Computed values

- LaN₂ (No. 139): LDA density of states within about 0.4 eV of the Fermi energy 0.598 states/eV per atom
- W₅Mo₂ (No. 166), neutral tungsten on the molybdenum site, periodic cell with 28 atoms: r2SCAN density of states within about 0.4 eV of the Fermi energy 0.467 states/eV per atom
- La6SnO12 (R-3), neutral La vacancy, 38-atom cell: PBEsol density of states within about 0.4 eV of the Fermi energy 1.050 states/eV per atom
- Ti₃TaAl₂C₂ (No. 156), boron on the carbon site (next to 6 Ti), 12.5% B doping: r2SCAN density of states within about 0.4 eV of the Fermi energy 0.377 states/eV per atom
- Ti₃Ta₂NbRu₆ (No. 99): SCAN density of states within about 0.4 eV of the Fermi energy 1.009 states/eV per atom
- ordered W₀.₇₅Mo₀.₂₅Si₂ (No. 123), iron on the molybdenum site, site fraction 1/4: BEEF-vdW density of states within about 0.4 eV of the Fermi energy 0.143 states/eV per atom, electron spin polarization in an energy window around EF 9.62 %, total spin magnetic moment of the cell 1.548 μB, maximum site-projected spin moment 1.400 μB
- ZrSeTe (No. 8), antimony on the tellurium site (site 1 of 4), site fraction 1/12: r²SCAN+D3(BJ) density of states within about 0.4 eV of the Fermi energy 0.203 states/eV per atom
- hexagonal ditungsten trinitride, fluorine on the nitrogen site (6-fold site), 16.7% F doping: HSE03 density of states within about 0.4 eV of the Fermi energy 0.385 states/eV per atom
- CaMgAl (C2/m): OFR2 density of states within about 0.4 eV of the Fermi energy 0.566 states/eV per atom
- SrLaAuIn (No. 216): WC density of states within about 0.4 eV of the Fermi energy 0.678 states/eV per atom
- VAu₆Cu (No. 47): r2SCAN density of states within about 0.4 eV of the Fermi energy 0.607 states/eV per atom, maximum site-projected spin moment 2.793 μB
- ordered Ta₁.₅Nb₀.₅CN (No. 187), neutral carbon vacancy, periodic cell with 32 atoms: r²SCAN+SOC density of states within about 0.4 eV of the Fermi energy 0.433 states/eV per atom
- MgPtP (No. 26): PBEsol density of states within about 0.4 eV of the Fermi energy 0.256 states/eV per atom
- Ca₂Cu₄SiAs₃ (No. 115): PBEsol density of states within about 0.4 eV of the Fermi energy 0.275 states/eV per atom
- CaCo₃V₄O₁₂ (No. 204): PBEsol+SOC density of states within about 0.4 eV of the Fermi energy 0.872 states/eV per atom, maximum site-projected spin moment 1.536 μB, highest atom-resolved orbital moment mL in absolute value 0.207 μB
- Ta₅Nb₄ (No. 69): optB88-vdW density of states within about 0.4 eV of the Fermi energy 1.379 states/eV per atom
- ordered Sc₂P₀.₅As₀.₅Bi (No. 10), neutral scandium vacancy (next to 1 As, 3 Bi and 2 P), periodic cell with 32 atoms: r2SCAN density of states within about 0.4 eV of the Fermi energy 0.309 states/eV per atom
- Zr₈N₃O₂ (No. 12): r2SCAN density of states within about 0.4 eV of the Fermi energy 0.478 states/eV per atom
- Nb₅CrCN₅ (No. 6), hafnium on the niobium site (site 2 of 5), site fraction 1/10: HSE06 (remark: not the ground state) density of states within about 0.4 eV of the Fermi energy 0.292 states/eV per atom, electron spin polarization in an energy window around EF 0.29 %, maximum site-projected spin moment 2.919 μB
- Si3C (P-3m1), As substituting for Si (next to 1 C), 4.17% As: LDA density of states within about 0.4 eV of the Fermi energy 0.233 states/eV per atom
- Ca₂Pd₃AuSi₄ (No. 115): HSE06 density of states within about 0.4 eV of the Fermi energy 0.378 states/eV per atom
- Rh₁₈BiP₁₁ (No. 5): r²SCAN-L density of states within about 0.4 eV of the Fermi energy 0.421 states/eV per atom
- Zn₃CuO₄ (No. 221): r2SCAN density of states within about 0.4 eV of the Fermi energy 0.182 states/eV per atom
- CuTi₂Te₄ (No. 141): HSE06 (remark: doubtful: the run may have ended in a false, metastable or unconverged electronic or spin state) density of states within about 0.4 eV of the Fermi energy 0.372 states/eV per atom, electron spin polarization in an energy window around EF 64.25 %, maximum site-projected spin moment 0.784 μB